Al32Si15CTe16 (space group P-4, tetragonal); HSEsol; volume: 25 Å³ per atom
Mg7In5 (space group P4/mmm, tetragonal); r2SCAN meta-GGA; volume: 23 Å³ per atom